Computed values

With a mean-field microkinetic model on r2SCAN+rVV10//rev-vdW-DF2 (worse than guessing on published processes), we obtain for Ru thermal ALD process RuCp2/O<sub>2</sub> on Ru(0001) (doses: 10 Pa for 2 s then 100 Pa for 10 s, with 5 s purges) (remark: this model missed its lab check; the model has no sink for the precursor's carbon, so any that stays limits growth; no growth of Ru, with solid RuO2 favoured; that may be false, as this functional puts deposition too far uphill) a net growth per cycle of ruthenium at a deposition temperature of 100 °C of 0.00 atoms/nm² and a net growth per cycle of ruthenium at a deposition temperature of 200 °C of 0.00 atoms/nm².